DFT results

Task: estimate the PET-OMat-S (machine-learned potential) result for Lu2ZnC [P6_3/mmc].
Answer: lowest optical phonon at the zone centre (negative if imaginary) 24.96 cm⁻¹

Q: What does HSE06 give for Cu2CdSiSSe3 [Cm] (+1.6% uniaxial strain along [100], other dimensions held)?
A: The lowest optical phonon at the zone centre (negative if imaginary) is 52.09 cm⁻¹.

Q: What does r2SCAN+D3(BJ) give for Hf4S7Te [Pm]?
A: The lowest optical phonon at the zone centre (negative if imaginary) is 20.49 cm⁻¹.

Task: estimate the HSE06 result for K2SeI4 [I4/mmm].
Answer: lowest optical phonon at the zone centre (negative if imaginary) 25.85 cm⁻¹

Task: estimate the HSE12 result for Lu3AgO6 [P-1].
Answer: lowest optical phonon at the zone centre (negative if imaginary) 95.83 cm⁻¹

Q: What does rVV10 give for NbOClBr2 [C2] (uniaxial strain ε = -1.6% along [100])?
A: The lowest optical phonon at the zone centre (negative if imaginary) is 41.22 cm⁻¹.

Q: What does PBEsol give for AlB2-type CrB2?
A: The lowest optical phonon at the zone centre (negative if imaginary) is 423.9 cm⁻¹.

Q: What does PBEsol give for ScBiO3 [Cc] (biaxial ε∥ = +3%, (001) plane)?
A: The lowest optical phonon at the zone centre (negative if imaginary) is 30.82 cm⁻¹.

Task: estimate the PBEsol result for TiPtO4 [I41md].
Answer: lowest optical phonon at the zone centre (negative if imaginary) 101.4 cm⁻¹

Q: What does PBEsol give for Pt2B [P6_3/mmc] (under biaxial strain of +2.25% in the (0001) plane, other dimensions fixed)?
A: The lowest optical phonon at the zone centre (negative if imaginary) is 17.24 cm⁻¹.

Task: estimate the r2SCAN result for Mg5AsP7 [Cm].
Answer: lowest optical phonon at the zone centre (negative if imaginary) 75.20 cm⁻¹

Task: estimate the r2SCAN result for Rb2PdF3Cl [Amm2] (in the K2PdF3Cl lattice).
Answer: lowest optical phonon at the zone centre (negative if imaginary) 83.49 cm⁻¹, mean electronic relative permittivity 2.657 and long-wavelength refractive index (mean over directions) 1.630

Q: What does HSE06 give for In3AlP3Sb [Pmm2] (biaxial ε∥ = +3%, (100) plane)?
A: The lowest optical phonon at the zone centre (negative if imaginary) is 65.08 cm⁻¹.

Q: What does HSE06 give for FeB [Cmcm] (+1.2% biaxial strain in the (001) plane) (remark: doubtful: the cells may be in different spin or electronic states, so their differences needn't come from the stated change)?
A: The lowest optical phonon at the zone centre (negative if imaginary) is 91.88 cm⁻¹.

Q: What does PET-OMat-S (machine-learned potential) give for NiCo2Sn2 [P3m1]?
A: The lowest optical phonon at the zone centre (negative if imaginary) is 72.45 cm⁻¹.

Task: estimate the PBEsol result for TiAg5 [P-62m].
Answer: lowest optical phonon at the zone centre (negative if imaginary) 75.61 cm⁻¹, resistivity from phonons at 300 K (in the basal plane) 22.70 μΩ cm, resistivity from phonons at 300 K (along c) 26.50 μΩ cm, electron-phonon coupling constant λ 0.323 and electrons' mean free path at 300 K 5.908 nm

Q: What does MACE-MPA-0 (machine-learned potential) give for RbB3S5 [P1]?
A: The lowest optical phonon at the zone centre (negative if imaginary) is 54.70 cm⁻¹.

Q: What does PBEsol give for BaGaSiF [P4/nmm] (in the BaAlSiF lattice) (remark: doubtful: a control may not isolate what it is meant to, or may not be quite as described)?
A: The lowest optical phonon at the zone centre (negative if imaginary) is 61.67 cm⁻¹.

Task: estimate the PBEsol result for CsKLi2S2 [P4mm].
Answer: lowest optical phonon at the zone centre (negative if imaginary) 76.14 cm⁻¹, mean electronic relative permittivity 4.008, long-wavelength refractive index (mean over directions) 2.002 and birefringence (extraordinary less ordinary index) -0.033

Q: What does r2SCAN give for Ba4SnSiSe8 [Pm]?
A: The lowest optical phonon at the zone centre (negative if imaginary) is 12.68 cm⁻¹, the mean electronic relative permittivity is 5.176 and the long-wavelength refractive index (mean over directions) is 2.275.

Q: What does PBEsol give for SrSnF6 [P312]?
A: The lowest optical phonon at the zone centre (negative if imaginary) is 60.61 cm⁻¹, the mean electronic relative permittivity is 2.062, the long-wavelength refractive index (mean over directions) is 1.436 and the birefringence (extraordinary less ordinary index) is 0.023.

Q: What does SevenNet-0+D3(BJ) (machine-learned potential) give for CsRbLiSb [P2_1/m] (remark: doubtful: it relaxed to a cell whose proportions differ from the given one's by over 8%)?
A: The lowest optical phonon at the zone centre (negative if imaginary) is 34.79 cm⁻¹.

Task: estimate the r2SCAN result for HfRhP [F-43m].
Answer: lowest optical phonon at the zone centre (negative if imaginary) 209.9 cm⁻¹ and birefringence (extraordinary less ordinary index) 0.000

Task: estimate the PBEsol result for Ba2Nb2O7 [C2/m] (external pressure of 8 GPa).
Answer: lowest optical phonon at the zone centre (negative if imaginary) -56.03 cm⁻¹